First-principles data

Q: What does rMS-RPBEl give for RbKAu4P2 (I-4) (remark: doubtful: it relaxed to a cell whose proportions differ from the given one's by over 8%)?
A: The atomic volume is 33.1 A^3/atom.

Task: estimate the AM05 result for Zr2AuAg (Pmmm).
Answer: formation energy from the elements -0.30 eV atom⁻¹

Q: What does r2SCAN give for Hf2Ti3VN6 (P-3m1)?
A: The D_calc is 8.725 g cm⁻³, the mean nearest-neighbour distance is 2.146 Å, the cell length a is 3.065 Å, the cell parameter along the c axis is 14.87 Å and the mean V-site bond distance (CN = 6) is 2.113 Å.

Q: What does PET-OMat-S (machine-learned potential) give for TaAu (P4/mmm) (remark: without LO-TO splitting)?
A: The highest Γ-point phonon frequency is 143 1/cm.

Task: estimate the PBEsol result for RaBi2O6 (P-31m).
Answer: frequency of the lowest Γ-point optical mode (negative values denote imaginary frequencies) 69.23 1/cm, mean clamped-ion dielectric constant 4.388 and long-wavelength index of refraction (isotropic average) 2.095

Task: estimate the r2SCAN result for KTaF6 (R-3m) (on the lattice of TlTaF6).
Answer: mean clamped-ion dielectric constant 1.992, long-wavelength index of refraction (isotropic average) 1.411 and signed birefringence (nε − nω) 0.013

Task: estimate the r2SCAN result for Mg3ZnO4 (P-6m2) (+0.75% (0001) biaxial strain).
Answer: cell length a 3.503 Å, cell parameter along the c axis 8.395 Å, D_calc 3.766 g cm⁻³, mean nearest-neighbour distance 2.022 Å, distance from magnesium to the closest atom in its first coordination shell 2.022 Å and longest Mg–neighbour distance in the first coordination sphere 2.099 Å

Q: What does HSE06 give for ZrSe (P4/nmm)?
A: The atomic volume is 20.4 A^3/atom.

Task: estimate the GW (G₀W₀@r²SCAN) result for hexagonal La2O3 (P-3m1).
Answer: theoretical electronic band gap 5.68 eV
When it is measured, the band gap is 6.0 eV (approximate).

Task: estimate the N12 result for NaRbK2OI2 (I4mm) (remark: without LO-TO splitting).
Answer: highest Γ-point phonon frequency 346 1/cm

Task: estimate the mBEEF result for CuPtSb (F-43m).
Answer: electronic density of states near the Fermi level (within about 0.2 eV) 0.436 states/eV per atom and mean magnitude of the group velocity on the Fermi surface 9.269 10⁵ m/s

Q: What does r2SCAN give for Li2HgCl4 (I-42m) (at 0.5 GPa)?
A: The theoretical direct gap Eg,dir is 3.383 eV.

Q: What does PBEsol+D3 give for BaSnF6 (Fm-3m) (+0.8% (001) biaxial strain)?
A: The strain energy is 1.125 meV per atom and the average in-plane stress (tensile positive) is 0.934 GPa.

Task: estimate the HISS result for Mg2LaBiO6 (R-3).
Answer: atomic volume 13.4 A^3/atom

Q: What does PBEsol+SOC give for PtNi5 (P-6m2) (+1.5% (0001) biaxial strain, out-of-plane dimension fixed)?
A: The electronic density of states near the Fermi level (within about 0.2 eV) is 2.046 states/eV per atom, the largest local spin magnetic moment μ_spin is 0.706 Bohr magnetons and the maximum absolute m_orb over all atomic sites is 0.069 Bohr magnetons.

Q: What does HSE06 give for CsHgBiBr3Cl3 (P1)?
A: The theoretical direct gap Eg,dir is 3.996 eV.